Calculated properties

Compound; System; Method; Remark; Basal-plane static dielectric constant at fixed strain; ε33^S (static)
wurtzite GaN containing 33.3 at.% indium relative to total cations; (0001) film, +3% epitaxial strain, one Ga32In16N48 SQS supercell; DFT-r2SCAN; not checked against measurements; 11.98; 12.58
wurtzite Al0.67Sc0.33N with Ga on 8.33% of the cation sites; (0001) film at -1% biaxial strain, one quasi-random Al28Sc16Ga4N48 cell; DFT-PBEsol; not checked against measurements; 10.04; 13.13